| crystal | space group | theory | result |
|---|---|---|---|
| ZnCr₂VO₆ | P1, No. 1 | r2SCAN+U | conduction-band effective mass 5.50 m_0 |
| YAg₂ScO₄ | P3̄m1, No. 164 | r²SCAN | Ag 4d orbital occupancy per atom 9.7; normalized first moment of the occupied Ag 4d projected density of states about the VBM -2.65 eV; Y 4d orbital occupancy per atom 1.2; normalized first moment of the occupied Y 4d projected density of states about the VBM -3.04 eV; Sc 3d orbital occupancy per atom 1.2; normalized first moment of the occupied Sc 3d projected density of states about the VBM -3.02 eV |
| La₂ScZn₃Ga₄ | P4̄m2, No. 115 | r²SCAN | real part ε_1 of the complex permittivity for 633 nm light -4.4; absorptive part ε_2 of the complex permittivity for 633 nm light 26 |
| Ca5Sn3S11 | P-1 | r2SCAN+rVV10 | computed minimum direct band gap with spin-orbit coupling 2.42 eV |